N12-SX predicts that ordered In0.3Ga0.3Al0.4P0.6Sb0.4 (space group Cm) (remark: doubtful: it includes the strain energy of another functional's geometry) has a mixing energy relative to In3Al2P3Sb2 and Ga3Al2P3Sb2 in the R3m structure of 4.235 meV/atom.